Simulation summary

formula, space group, theory, result
CuNiF6, R-3, r2SCAN+U, density 4.37 g/cm³
Rb2Cd(SeO3)2, R-3m, HSE06 hybrid DFT, formation energy -1.28 eV/atom
Ti4Re, I4/m, DFT (PBE), calculated band gap 0.00 eV
jadeite-type NaAlGe2O6, C2/c, r2SCAN meta-GGA, density 4.37 g/cm³; energy above competing phases 0 meV/atom; cohesive energy 5.20 eV/atom
inverse Heusler Mn2NiGa, F-43m, r2SCAN meta-GGA, density 7.64 g/cm³; energy above competing phases 27 meV/atom; cohesive energy 3.74 eV/atom; states at Fermi level 0.49 per eV per atom
YNiIr4, P-6m2, r2SCAN meta-GGA, density 15.42 g/cm³; cohesive energy 6.61 eV/atom; states at Fermi level 0.75 per eV per atom
KMnO2, Pmmn, r2SCAN+U+rVV10, calculated band gap 2.49 eV
Ti2CP, P6_3/mmc, DFT (PBE), formation energy -1.02 eV/atom